At the TPSS level, CaH₂ (calcium hydride) (space group P4₂/mnm, no. 136) shows a total-energy difference E − E_Pnma of 140.6 meV/atom.
At the rigid-ion Morse (force field) level, anatase-type ZrO2 (space group I41/amd) shows a total-energy difference E − E_Pnma of -148.6 meV/atom.
At the MACE-MPA-0 (machine-learned potential) level, AgTlTe (silver thallium telluride) (space group Cmcm, no. 63) (remark: doubtful: it relaxed to a cell whose proportions differ from the given one's by over 8%) shows a total-energy difference E − E_Pnma of 7.90 meV/atom.
At the WC level, NiSi (nickel silicide) (space group Fm3̄m, no. 225) (remark: doubtful: it includes the strain energy of another functional's geometry) shows a total-energy difference E − E_Pnma of 547.5 meV/atom.
At the vdW-DF-cx level, TiPtSi (titanium platinum silicide) (space group P6̄2m, no. 189) (remark: doubtful: it includes the strain energy of another functional's geometry) shows a total-energy difference E − E_Pnma of 44.71 meV/atom.
At the HSE06 level, YScO₃ (yttrium scandium oxide) (space group P6₃/mmc, no. 194) (remark: doubtful: it includes the strain energy of another functional's geometry) shows a total-energy difference E − E_Pnma of 5.47 meV/atom.
At the r²SCAN+rVV10 level, HfSi (space group Cmcm) (remark: doubtful: it includes the strain energy of another functional's geometry) shows a total-energy difference E − E_Pnma of 3.53 meV/atom.
At the LDA level, HfPdSi (hafnium palladium silicide) (space group P6̄2m, no. 189) (remark: doubtful: it includes the strain energy of another functional's geometry) shows a total-energy difference E − E_Pnma of 49.77 meV/atom.
According to r²SCAN+SOC, NiGe (nickel germanide) (space group P6/mmm, no. 191) (remark: doubtful: it includes the strain energy of another functional's geometry) has a total-energy difference E − E_Pnma of 95.66 meV/atom.
According to LDA, anatase-type SnO₂ (remark: doubtful: it includes the strain energy of another functional's geometry) has a total-energy difference E − E_Pnma of -50.73 meV/atom.